Compound, Space group, System, Functional, Result
AuInSn, C2/m, -, DFT (LDA), density of states within about 0.2 eV of the Fermi level 0.439 states/eV per atom
Ni3Pt2Pd3, R3m, at 4 GPa, DFT-r2SCAN, density of states within about 0.2 eV of the Fermi level 0.604 states/eV per atom; spin polarisation near the Fermi level -32.54 %; largest spin moment on one atom 1.063 μB
ZnNb4C2As, P-6m2, -, MS-B86bl, density of states within about 0.2 eV of the Fermi level 0.353 states/eV per atom
Co2V2Y, I4/mmm, -, DFT-PBEsol, density of states within about 0.2 eV of the Fermi level 0.746 states/eV per atom